First-principles data

Compound & Space group & System & Method & ΔH$_{f}$ [eV per atom] \\
\hline
SnIrBr$_{5}$ & P2$_{1}$2$_{1}$2$_{1}$, #19 & NSP calculation & r2SCAN & -0.6 \\